Calculated properties

[r²SCAN+U+rVV10] CsTlCuCl4 (space group P21/m): Cu 3d-band center vs. VBM (occupied states) = -3.73 eV, 3p-projected electron count per Cl site in the occupied bands = 5.6, Cl 3p-band center vs. VBM (occupied states) = -1.84 eV
[r2SCAN] BiCuSCl2 (space group Cmcm): S 3p-band center vs. VBM (occupied states) = -4.01 eV, 3p-projected electron count per Cl site in the occupied bands = 5.5, Cl 3p-band center vs. VBM (occupied states) = -4.09 eV